Calculated properties

SevenNet-0 (machine-learned potential) gives AlGaN2 (R3m) (R3m order with 25% unlike pairs) a formation energy from the elements of -0.98 eV/atom. LDA (VWN) predicts that EuCd2Ag3 (Cmmm) (on the lattice of EuAg3Au2) has a total magnetic moment per atom of 1.18 μB/atom.